compound  space group  case  theory  remark  result
Mo1 N2 Ta1  P-3m1, trigonal  -  r2SCAN meta-GGA  -  DOS near EF (about ±0.2 eV) 0.377 states/eV per atom; mean Fermi velocity ⟨vF⟩ 6.405 10⁵ m/s
Al6 Ni1 Pt3(11-20) surface  P3m1, trigonal  6.2 Å slab  DFT (PBEsol)  doubtful  DOS near EF (about ±0.2 eV) 0.452 states/eV per atom
Hg(11-20) surface  P6/mmm, hexagonal  11.2 Å slab  DFT (PBEsol)  -  DOS near EF (about ±0.2 eV) 0.190 states/eV per atom
Bi1 Ge1 Te2  P2/m, monoclinic  -  DFT (PBE)  -  DOS near EF (about ±0.2 eV) 0.501 states/eV per atom; mean Fermi velocity ⟨vF⟩ 7.770 10⁵ m/s
Al1 Sc2(11-20) surface  P63/mmc, hexagonal  9.8 Å slab  DFT (PBE)  -  DOS near EF (about ±0.2 eV) 1.248 states/eV per atom
rock-salt CdSe(110) surface  -  12.0 Å slab  RPBE  -  DOS near EF (about ±0.2 eV) 0.109 states/eV per atom
δ-HfN(001) surface  -  9.0 Å slab  DFT (PBE)  -  DOS near EF (about ±0.2 eV) 0.428 states/eV per atom
Co2 Mn1(0001) surface  P-3m1, trigonal  11.9 Å slab  r2SCAN meta-GGA  doubtful  DOS near EF (about ±0.2 eV) 1.498 states/eV per atom
Au9 Hg1 Sn2(100) surface  C2, monoclinic  13.1 Å slab  DFT (PBE)  -  DOS near EF (about ±0.2 eV) 0.303 states/eV per atom
Al2 Ni1 Ta1(100) surface  I-4m2, tetragonal  3.8 Å slab  DFT (PBE)  doubtful  DOS near EF (about ±0.2 eV) 0.524 states/eV per atom
PdNi  R-3m  (10-11) surface, 4.6 Å film  DFT (PBE)  -  DOS near EF (about ±0.2 eV) 1.804 states/eV per atom; degree of spin polarisation around EF -66.31 %; maximum site-projected spin moment 0.882 μ_B
Ge2 Hf1 Si2 Ti1(100) surface  C2, monoclinic  4.4 Å slab  DFT (PBE)  -  DOS near EF (about ±0.2 eV) 0.700 states/eV per atom
Pt2NiCd  C2/m  (010) surface, 8.3 Å film  DFT (PBE)  -  DOS near EF (about ±0.2 eV) 1.525 states/eV per atom
Cu5 W1(10-10) surface  P6322, hexagonal  7.8 Å slab  r2SCAN meta-GGA  -  DOS near EF (about ±0.2 eV) 0.775 states/eV per atom
Au1 In2(111) surface  Fm-3m, cubic  3.9 Å slab  DFT-LDA  -  DOS near EF (about ±0.2 eV) 0.504 states/eV per atom
Al2 Nb1 Ru4 Ti1(11-20) surface  R-3m, rhombohedral  4.3 Å slab  DFT (PBEsol)  -  DOS near EF (about ±0.2 eV) 0.898 states/eV per atom
N2 Nb1 Ta1  Imm2, orthorhombic  -  DFT (PBEsol)  doubtful  DOS near EF (about ±0.2 eV) 0.071 states/eV per atom
Co1 Pt1  -  (11-20) film, t_film ≈ 8 Å, surface ∥ parent {110}_cubic, outermost Co → Fe  DFT-LDA  -  DOS near EF (about ±0.2 eV) 1.198 states/eV per atom; degree of spin polarisation around EF -55.16 %; maximum site-projected spin moment 3.004 μ_B
Mo1 P1  -  (10-10) film, ~14 Å thick, outermost P replaced by C  r2SCAN meta-GGA  -  DOS near EF (about ±0.2 eV) 0.534 states/eV per atom
AgInSn  Amm2  (010) surface, 6.9 Å film  r2SCAN meta-GGA  doubtful  DOS near EF (about ±0.2 eV) 0.344 states/eV per atom
C1 N1 Ti2(10-10) surface  R-3m, rhombohedral  4.3 Å slab  DFT (PBEsol)  -  DOS near EF (about ±0.2 eV) 0.561 states/eV per atom
TaNbC2  P-6m2  (11-20) surface, 9.1 Å film  DFT (PBE)  -  DOS near EF (about ±0.2 eV) 0.560 states/eV per atom
Mo2 Ta1 W1(110) surface  Fm-3m, cubic  4.5 Å slab  DFT (PBEsol)  doubtful  DOS near EF (about ±0.2 eV) 0.908 states/eV per atom
NiAs-type IrSn(10-10) surface  P63/mmc, hexagonal  6.9 Å slab  r2SCAN meta-GGA  -  DOS near EF (about ±0.2 eV) 0.437 states/eV per atom
Fe3 Re1(0001) surface  P63/mmc, hexagonal  6.0 Å slab  DFT (PBE)  doubtful  DOS near EF (about ±0.2 eV) 1.345 states/eV per atom
3R-Nb2CS2  -  -  optB88-vdW  -  DOS near EF (about ±0.2 eV) 0.325 states/eV per atom
CdI2-type VTe2  -  sheet, 1 ML  PBE+D3(BJ)  -  DOS near EF (about ±0.2 eV) 0.617 states/eV per atom; degree of spin polarisation around EF -18.93 %; maximum site-projected spin moment 0.719 μ_B
C1 Mo2  P-3m1, trigonal  -  DFT (PBE)  -  DOS near EF (about ±0.2 eV) 0.499 states/eV per atom; mean Fermi velocity ⟨vF⟩ 6.081 10⁵ m/s
Re1 S1 Te1  R3m, rhombohedral  sheet, 2 monolayers  r2SCAN+rVV10+SOC  -  DOS near EF (about ±0.2 eV) 0.798 states/eV per atom
Pb1 Se2 Sn1 Te1  R3m, rhombohedral  -  rVV10  -  DOS near EF (about ±0.2 eV) 0.408 states/eV per atom
CoNiSi4  P4/mmm  -  PW91  -  DOS near EF (about ±0.2 eV) 0.202 states/eV per atom
Pd(111) surface  -  6.8 Å slab  r2SCAN meta-GGA  -  DOS near EF (about ±0.2 eV) 2.242 states/eV per atom